Formula & Space group & Functional & Remark & Energy of formation [eV per atom] \\
\hline
Nb$_2$Ta & Cmmm, orthorhombic & SCAN+rVV10 & doubtful: it includes the strain energy of another functional's geometry & 0.0 \\
Y2ScGa3O9 & P63 & PBEsol & - & -2.8 \\
Ca4Ag2BiSbS8 & C2/m & LDA & doubtful: it includes the strain energy of another functional's geometry & -1.2 \\
CdLi$_2$Se$_2$SiTe$_2$ & C2, monoclinic & r2SCAN & - & -0.8 \\